Computed values

Within DFT-r2SCAN, InGa3N4 (P-43m) is found to have a F_vib(50 K) of 73 meV atom⁻¹, a F_vib(100 K) of 72 meV atom⁻¹, a F_vib(200 K) of 64 meV atom⁻¹, a F_vib(298 K) of 49 meV atom⁻¹, a F_vib(600 K) of -31 meV atom⁻¹ and a F_vib(1000 K) of -191 meV atom⁻¹.